Calculated properties

| formula | space group | system | theory | result |
|---|---|---|---|---|
| Zr₃SeS₅ | R3 | +1% isotropic strain within the (0001) plane | DFT (LDA) | calculated lowest direct bandgap 1.242 eV |
| Ba₂Sn₃O₈ | C2/m | - | DFT-r2SCAN | calculated energy band gap 2.85 eV |
| LuBiO₃ | R3c | - | MACE-MPA-0 (machine-learned potential) | volume per atom 15.4 A^3/atom |
| Sc₂TiN₃ | Immm | constrained to the Sc₂ZrN₃ lattice | DFT-r2SCAN | λ_e-ph 0.626; electronic mean free path at T = 300 K 3.993 nm |